According to r2SCAN+rVV10 shifted to the HSE06 gap, orthorhombic CaAg2GeSe4 in I222 has a refractive index at 589 nm (along a) of 3.17, a refractive index at 589 nm (along b) of 2.80 and a refractive index at 589 nm (along c) of 3.22. At the r2SCAN shifted to the HSE06 gap level, Ag4Bi2O5 in Pnna shows a refractive index at 589 nm (along a) of 2.66, a refractive index at 589 nm (along b) of 2.59 and a refractive index at 589 nm (along c) of 2.58. At the r2SCAN+rVV10 shifted to the HSE06 gap level, orthorhombic IrF6 in Pnma shows a refractive index at 589 nm (along a) of 1.95, a refractive index at 589 nm (along b) of 1.94 and a refractive index at 589 nm (along c) of 1.95. At the r2SCAN+rVV10 shifted to the HSE06 gap level, triclinic C28H22Cl2CuN6O2S2 in P-1 shows a refractive index at 589 nm (at 35° from a) of 1.60, a refractive index at 589 nm (at 30° from b) of 1.92 and a refractive index at 589 nm (at 31° from c) of 2.21. According to r2SCAN+U shifted to the HSE06 gap, trigonal NiSnTeO6 in P-31c has a refractive index at 589 nm (across c) of 2.02 and a refractive index at 589 nm (along c) of 1.95. According to r2SCAN+U shifted to the HSE06 gap, monoclinic PbMoP2O8 in C2/c has a refractive index at 589 nm (nearly perpendicular to the ab plane) of 1.89, a refractive index at 589 nm (along b) of 1.90 and a refractive index at 589 nm (at 6° from a) of 3.50. At the r2SCAN+rVV10 shifted to the HSE06 gap level, α-Bi2O2(SeO3) shows a refractive index at 589 nm (along a) of 2.22, a refractive index at 589 nm (along b) of 2.23 and a refractive index at 589 nm (along c) of 2.29. According to r2SCAN shifted to the HSE06 gap, orthorhombic Sr2Ge in Pnma has a refractive index at 589 nm (along a) of 3.93, a refractive index at 589 nm (along b) of 3.91 and a refractive index at 589 nm (along c) of 4.65.